Simulation summary

Q: What does evGW0@r2SCAN give for Sn2GeBr6 (#162)?
A: The calculated band-gap energy is 3.2 eV.

Q: What does HSE06 give for Ag4CuIn(110) surface (#123) (film thickness 6.3 Å)?
A: The calculated band-gap energy is 0.0 eV.

Q: What does r2SCAN give for a (001) slab of SrPd4Bi2 (about 11 Å thick, orientation given in the ordered crystal's axes, with tin in place of the outermost bismuth)?
A: The calculated band-gap energy is 0.0 eV.

Task: estimate the HSE06 result for CaSc4Zn5(101) surface (#123) (film thickness 9.9 Å).
Answer: calculated band-gap energy 0.0 eV

Task: estimate the evGW0@r2SCAN result for NaLiTe (P4/nmm).
Answer: calculated band-gap energy 3.9 eV

Task: estimate the HSE06 result for Ni2CuAl4 (#8).
Answer: calculated band-gap energy 0.0 eV

Task: estimate the HSE06 result for ZrTeSe (#8).
Answer: calculated band-gap energy 0.0 eV

Task: estimate the LDA result for ReAl12 (Im-3).
Answer: calculated band-gap energy 0.0 eV

Q: What does HSE06+D3(BJ) give for AlGa3Sn4Te4 (#6) (remark: doubtful)?
A: The calculated band-gap energy is 0.3 eV.

Task: estimate the r2SCAN+D3(BJ) result for HfTaSe2Te2 (#10).
Answer: calculated band-gap energy 0.0 eV

Task: estimate the SOGGA result for a 2D sheet of W2ReS5Se (#8) (2 monolayers).
Answer: calculated band-gap energy 0.0 eV

Q: What does HSE06 give for ordered Ta0.5Nb0.5P(010) surface (#7) (film thickness 14.1 Å)?
A: The calculated band-gap energy is 0.2 eV.

Q: What does r2SCAN give for In2AlAs3(10-10) surface (#164) (film thickness 10.2 Å)?
A: The calculated band-gap energy is 0.0 eV.

Task: estimate the HSE06 result for ZnReF6(11-20) surface (#148) (film thickness 5.2 Å).
Answer: calculated band-gap energy 3.3 eV

Task: estimate the r2SCAN+SOC result for In3Sn(111) surface (#221) (film thickness 13.6 Å).
Answer: calculated band-gap energy 0.0 eV
Experimentally, bulk In3Sn (I4/mmm) has a band gap of 0 eV (a metal, no gap).

Q: What does vdW-DF2 give for a (110) slab of IrCoAl2 (roughly 10 angstroms thick)?
A: The calculated band-gap energy is 0.0 eV.

Q: What does LDA give for Zr4GaPN2 (#187)?
A: The calculated band-gap energy is 0.0 eV.

Task: estimate the optB88-vdW result for MgAu8Ga2(110) surface (#12) (film thickness 7.7 Å).
Answer: calculated band-gap energy 0.0 eV

Task: estimate the HSE06 result for Fe4Co(0001) surface (#164) (film thickness 19.2 Å).
Answer: calculated band-gap energy 0.0 eV

Q: What does HSE06 give for La2RhPtP2(11-20) surface (#187) (film thickness 4.1 Å)?
A: The calculated band-gap energy is 0.0 eV.

Task: estimate the r2SCAN+SOC result for NbW3Mo(010) surface (#42) (film thickness 9.0 Å).
Answer: calculated band-gap energy 0.0 eV

Task: estimate the HSE06 result for the (11-20) surface of FeCo3Ni2 (P3m1) (3.7 Å film).
Answer: calculated band-gap energy 0.0 eV

Q: What does HISS give for TiV3Pd8 (#12)?
A: The calculated band-gap energy is 0.0 eV.

Task: estimate the HSE06 result for Tl5BiSe4 (C2/m).
Answer: calculated band-gap energy 1.0 eV